PBE0-D3(BJ)/SMD//B3LYP-D4 gives the transformation of HF plus Si(OH)$_3$(CH$_2$OH) into CH$_3$OH plus SiF(OH)$_3$ under aqueous conditions (1 M in pure H2O, no dissociation, no explicit solvent waters) (remark: checked against only a few measurements; the continuum hydrates HF too weakly) a Gibbs energy of reaction at 25 °C of -146.9 kJ/mol.
r²SCAN-D4/SMD//B3LYP-D4 gives the solution-phase process H$_2$O$_2$ + [SiH$_2$(OH)(BH$_3$)]⁻ → H$_2$O + [SiH$_2$(OH)(OBH$_3$)]⁻ (solvent: water) (1 M in pure H2O, no dissociation, no explicit solvent waters) (remark: checked against only a few measurements) a Gibbs energy of reaction at 25 °C of -468.5 kJ/mol.
ωB97M-V/SMD//B3LYP-D4 gives the transformation of HF plus SiH(GeH$_3$)(SiH$_3$)$_2$ into SiHF(SiH$_3$)$_2$ plus GeH$_4$ under aqueous conditions (1 M in pure H2O, no dissociation, no explicit solvent waters) (remark: checked against only a few measurements; the continuum hydrates HF too weakly) a Gibbs energy of reaction at 25 °C of -77.3 kJ/mol and an electronic energy of reaction of -67.2 kJ/mol.
r²SCAN-D4/SMD//B3LYP-D4 gives the aqueous reaction NH2OH + Ge(OH)2(GeH3)2 → Ge(OH)2(GeH3)(ONH2) + GeH4 (undissociated molecules at 1 mol/L in pure water, no explicit solvent) (remark: checked against only a few measurements) a Gibbs energy of reaction at 25 °C of -18.7 kJ/mol.
LC-ωPBE-D3(BJ)/SMD//B3LYP-D4 predicts that HF + Sn(OH)$_3$(OSi(OH)$_3$) → Si(OH)$_4$ + SnF(OH)$_3$ (in water) (1 M in pure H2O, no dissociation, no explicit solvent waters) (remark: checked against only a few measurements; the continuum hydrates HF too weakly) has a Gibbs energy of reaction at 25 °C of -30.2 kJ/mol.
DLPNO-CCSD(T)/CBS//B3LYP-D4 plus ωB97M-V/SMD solvation gives the transformation of H$_2$O plus Ge(OH)$_3$(NH$_2$) into NH$_3$ plus Ge(OH)$_4$ under aqueous conditions (1 M in pure H2O, no dissociation, no explicit solvent waters) (remark: checked against only a few measurements) a Gibbs energy of reaction at 25 °C of -21.3 kJ/mol.
ωB97M-V/SMD//B3LYP-D4 predicts that the transformation of HF plus Si(OH)$_3$(SiH$_2$OH) into SiH$_2$F(OH) plus SiH(OH)$_3$ under aqueous conditions (1 M in pure H2O, no dissociation, no explicit solvent waters) (remark: checked against only a few measurements; the continuum hydrates HF too weakly) has a Gibbs energy of reaction at 25 °C of -168.5 kJ/mol and an electronic energy of reaction of -161.8 kJ/mol.
PBE0-D3(BJ)/SMD//B3LYP-D4 gives the aqueous reaction HCl + Si(OH)3(OSiH3) → SiH3(OH) + SiCl(OH)3 (undissociated molecules at 1 mol/L in pure water, no explicit solvent) (remark: checked against only a few measurements) a Gibbs energy of reaction at 25 °C of 9.7 kJ/mol.
LC-ωPBE-D3(BJ)/SMD//B3LYP-D4 predicts that the aqueous reaction Si(OH)3(CH=CH2) + HF → CH2(=CH2) + SiF(OH)3 (1 M in pure H2O, no dissociation, no explicit solvent waters) (remark: checked against only a few measurements; the continuum hydrates HF too weakly) has a Gibbs energy of reaction at 25 °C of -131.9 kJ/mol.
PBE0-D3(BJ)/SMD//B3LYP-D4 predicts that the transformation of CH$_3$C(O)OOH plus GeF(GeH$_3$)$_3$ into CH$_3$COOH plus GeF(GeH$_3$)$_2$(OGeH$_3$) under aqueous conditions (1 M in pure H2O, no dissociation, no explicit solvent waters) (remark: checked against only a few measurements) has a Gibbs energy of reaction at 25 °C of -350.1 kJ/mol.
PBE0-D3(BJ)/SMD//B3LYP-D4 gives the transformation of SiF$_3$(SnH$_3$) plus H$_2$O into SiF$_3$(OH) plus SnH$_4$ under aqueous conditions (1 M in pure H2O, no dissociation, no explicit solvent waters) (remark: checked against only a few measurements) a Gibbs energy of reaction at 25 °C of -83.3 kJ/mol.
ωB97M-V/SMD//B3LYP-D4 gives the transformation of HF plus SiHF$_2$(SiH$_3$) into SiHF$_3$ plus SiH$_4$ under aqueous conditions (1 M in pure H2O, no dissociation, no explicit solvent waters) (remark: checked against only a few measurements; the continuum hydrates HF too weakly) a Gibbs energy of reaction at 25 °C of -156.7 kJ/mol and an electronic energy of reaction of -151.4 kJ/mol.
LC-ωPBE-D3(BJ)/SMD//B3LYP-D4 gives the transformation of CH$_3$C(O)OOH plus Si(OH)$_3$(SnH$_3$) into CH$_3$COOH plus Si(OH)$_3$(OSnH$_3$) under aqueous conditions (1 M in pure H2O, no dissociation, no explicit solvent waters) (remark: checked against only a few measurements) a Gibbs energy of reaction at 25 °C of -469.2 kJ/mol.
LC-ωPBE-D3(BJ)/SMD//B3LYP-D4 gives the aqueous reaction CH3C(O)OOH + H16OSi10 (SMILES O[SiH]1[SiH]2[SiH2][SiH]3[SiH2][SiH]([SiH2]2)[SiH2][SiH]1[SiH2]3) → CH3COOH + H16O2Si10 (SMILES O[Si]1(O)[SiH]2[SiH2][SiH]3[SiH2][SiH]([SiH2]2)[SiH2][SiH]1[SiH2]3) (undissociated molecules at 1 mol/L in pure water, no explicit solvent) (remark: checked against only a few measurements) a Gibbs energy of reaction at 25 °C of -437.3 kJ/mol.
DLPNO-CCSD(T)/CBS//B3LYP-D4 plus ωB97M-V/SMD solvation predicts that the transformation of HF plus SiH$_4$ into SiH$_3$F plus H$_2$ under aqueous conditions (1 M in pure H2O, no dissociation, no explicit solvent waters) (remark: checked against only a few measurements; the continuum hydrates HF too weakly) has a Gibbs energy of reaction at 25 °C of -87.3 kJ/mol.
PBE0-D3(BJ)/SMD//B3LYP-D4 gives the transformation of HOCl plus Ge(OH)$_2$(GeH$_3$)$_2$ into HCl plus Ge(OH)$_2$(GeH$_3$)(OGeH$_3$) under aqueous conditions (1 M in pure H2O, no dissociation, no explicit solvent waters) (remark: checked against only a few measurements) a Gibbs energy of reaction at 25 °C of -278.7 kJ/mol.
LC-ωPBE-D3(BJ)/SMD//B3LYP-D4 predicts that the transformation of HCl plus Si(OH)$_3$(NHSiH$_3$) into SiH$_3$(NH$_2$) plus SiCl(OH)$_3$ under aqueous conditions (1 M in pure H2O, no dissociation, no explicit solvent waters) (remark: checked against only a few measurements) has a Gibbs energy of reaction at 25 °C of -25.6 kJ/mol.
r²SCAN-D4/SMD//B3LYP-D4 gives NH$_3$ + W(O)$_2$(OH)(OW(O)$_2$(OH)) → W(O)$_2$(OH)(NH$_2$) + W(O)$_2$(OH)$_2$ (in water) (1 M in pure H2O, no dissociation, no explicit solvent waters) (remark: checked against only a few measurements) a Gibbs energy of reaction at 25 °C of 17.9 kJ/mol.
ωB97M-V/SMD//B3LYP-D4 predicts that the transformation of HCl plus Si(OH)$_2$(SiH$_3$)$_2$ into SiCl(OH)$_2$(SiH$_3$) plus SiH$_4$ under aqueous conditions (1 M in pure H2O, no dissociation, no explicit solvent waters) (remark: checked against only a few measurements) has a Gibbs energy of reaction at 25 °C of -124.2 kJ/mol and an electronic energy of reaction of -121.1 kJ/mol.
ωB97M-V/SMD//B3LYP-D4 predicts that the aqueous reaction H2O2 + Ga(OH)2(SbH2)(H2O) → H2O + Ga(OH)2(OSbH2)(H2O) (undissociated molecules at 1 mol/L in pure water, no explicit solvent) (remark: checked against only a few measurements) has a Gibbs energy of reaction at 25 °C of -344.0 kJ/mol and an electronic energy of reaction of -354.5 kJ/mol.
PBE0-D3(BJ)/SMD//B3LYP-D4 predicts that the reaction of H$_2$SO$_4$ with Si(OH)(OSiH$_3$)$_3$ in aqueous solution to form H$_2$O and Si(OSiH$_3$)$_3$(OS(O)$_2$(OH)) (1 M in pure H2O, no dissociation, no explicit solvent waters) (remark: checked against only a few measurements) has a Gibbs energy of reaction at 25 °C of 18.7 kJ/mol.
ωB97M-V/SMD//B3LYP-D4 predicts that the transformation of CH$_3$C(O)OOH plus GeH(SiH$_3$)$_3$ into CH$_3$COOH plus GeH(SiH$_3$)$_2$(OSiH$_3$) under aqueous conditions (1 M in pure H2O, no dissociation, no explicit solvent waters) (remark: checked against only a few measurements) has a Gibbs energy of reaction at 25 °C of -414.0 kJ/mol and an electronic energy of reaction of -417.8 kJ/mol.
ωB97M-V/C-PCM//B3LYP-D4 gives the aqueous reaction HF + [SiF3(OB(OH)3)]⁻ → SiF4 + [B(OH)4]⁻ (1 M in pure H2O, no dissociation, no explicit solvent waters) (remark: ωB97M-V favors borates' fluorination far too much, to judge by measurements; continuum solvation is poor at so high a charge) a Gibbs energy of reaction at 25 °C of 27.5 kJ/mol.
ωB97M-V/C-PCM//B3LYP-D4 gives the transformation of HF plus SiH$_2$(SiH$_3$)$_2$ into SiHF(SiH$_3$)$_2$ plus H$_2$ under aqueous conditions (1 M in pure H2O, no dissociation, no explicit solvent waters) (remark: checked against only a few measurements) a Gibbs energy of reaction at 25 °C of -77.9 kJ/mol.